Simulation summary

We ran HSE06 on boron on the gallium site next to manganese on the gallium site in hexagonal gallium(III) nitride (charge 0, spin 2, about C1 symmetry, nucleus: Ga with 4 N at 1.95 to 1.96 Å, 3.18 Å from the atom with the most spin) (remark: the sign means little, as η is near 1) and found that its quadrupole coupling eQVzz/h of ⁶⁹Ga is 1.46 MHz and its field-gradient asymmetry η is 0.90.
We ran DD-PBE0 on HSE06 geometries on carbon on the oxygen site next to zinc on the gallium site in monoclinic gallium(III) oxide (charge 0, spin 1/2, on the Ga site with 4 O at a mean 1.84 Å and the O site with 3 Ga at a mean 1.87 Å, about C1 symmetry, nucleus: Ga with 4 O at 1.80 to 2.00 Å, 2.8 Å from the atom with the most spin) and found that its quadrupole coupling eQVzz/h of ⁶⁹Ga is 50.0 MHz and its net spin on the atom (in its Voronoi cell) is 0.012 electrons.